Simulation summary

## orthorhombic GaTaO4 (gallium tantalate) (space group #36), -1% biaxial strain parallel to (010)
PET-OMat-S (machine-learned potential) results
energy relative to the unstrained cell: 1.412 meV/atom
mean in-plane stress, positive in tension: -1.840 GPa

## tetragonal HfTa2C3 (space group #139), +1.6% uniaxial strain parallel to [100]
MACE-MPA-0 (machine-learned potential) results
energy relative to the unstrained cell: 4.923 meV/atom
uniaxial stress, positive in tension: 8.502 GPa